Crystal; Space group; System; expt.; Method; Remark; Workfunction [eV]
Ru(311) surface; Fm3̄m, cubic; 16.0 Å slab model cut between planes separated by 1.14 Å, atomic positions optimized in a (1×1) cell; Ru (P63/mmc): work function = 4.5 eV; r2SCAN; r2SCAN probably overstates the clean faces' magnetism; 4.41